Simulation summary

formula, space group, system, method, remark, electron effective mass [m₀], experimental value
Mn2HfSnO6, R3, -, PBE, -, 0.34, -
ordered Hf0.25Zr0.75O2, Amm2, -1.5% biaxial strain in the (001) plane, PBEsol, -, 0.86, -
lanthanum yttrium aluminum oxide LaYAl2O6, P4/mmm, -, PBEsol, -, 0.50, -
ordered GaP0.5As0.5, Pmn21, -, SCAN, -, 0.17, -
lead zirconium oxide Pb2Zr7O16, R-3, -, PBE, doubtful, 0.83, -
ordered Sc0.625In0.375N, Pmm2, -, PBE, -, 0.34, -
α-quartz SiO2, P3221, +2.4% biaxial strain in the (0001) plane, PBEsol+D3(BJ), -, 1.81, "SiO2 (amorphous): electron mass 0.5 m_e (film, tunnelling effective mass, thermally grown thin oxide, Fowler-Nordheim tunnelling)"
yttrium scandium indium nitride YSc2InN4, R-3m, -3.6% uniaxial strain along [0001], r2SCAN, -, 0.43, -
hafnium zinc oxide HfZnO3, R32, "+2.25% uniaxial strain along [0001], other dimensions held", PBEsol, -, 0.35, -
GeSn3Si2N8, C2, +1.5% biaxial strain in the (001) plane, PBE, -, 0.21, -
cesium bismuth bromide Cs3Bi2Br9, P-3m1, -, PBE+D4, -, 0.38, -
ordered GaSe0.5S0.5, P3m1, +3% uniaxial strain along [1-100], LDA, -, 0.12, -
Si5GeN8, Cc, +4.5% shear strain between [001] and [010], AM05, -, 0.53, -
barium titanium tin oxide Ba3Ti2SnO9, Cmmm, at 2.5 GPa, r2SCAN, -, 2.11, -
SnGeSb4Se8, Cm, -, PBE, doubtful: the gap is so narrow that the bands may be inverted, 0.17, -
GeSn2N4, P21/m, -2% uniaxial strain along [001], PBEsol, -, 0.13, -
SnCs2BrClI4, I4mm, -1.5% biaxial strain in the (001) plane, MS2, -, 0.33, -
ordered W0.25Mo0.75S2, Imm2, +1% biaxial strain in the (010) plane, PBE+D3(BJ), doubtful, 0.62, -
ordered Ge1.5Si1.5N4, Imm2, -, GLLB-SC, -, 0.39, -
lead bismuth tantalum oxide Pb2BiTaO6, Fm-3m, -, LDA, -, 0.32, -
gallium aluminum nitride Ga2AlN3, P63mc, -, LDA, -, 0.22, -
zirconium chloride ZrCl4, P2/c, -3% uniaxial strain along [100], optB88-vdW, doubtful, 2.54, -
hexagonal GaInO3, P63/mmc, -2% biaxial strain in the (0001) plane, PBEsol, -, 0.20, -
barium calcium titanium oxide BaCaTi2O6, P4/mmm, +0.5% biaxial strain in the (001) plane, PBEsol, -, 0.56, -